| Crystal | System | Theory | Remark | CQ(²⁵Mg) [MHz] | Spin-up minus spin-down electron count in the atom's Voronoi cell [electrons] |
|---|---|---|---|---|---|
| magnesium oxide | H-H pair (H_i–H_i), charge +1, spin 1/2, about D2h symmetry, nucleus: Mg with 6 O at 2.06 to 2.14 Å and 1 H at 2.31 Å, 2.14 Å from the atom with the most spin, mean of 4 alike | r2SCAN on HSE06 geometries | this charge is never the stable one | 1.66 | -0.002 |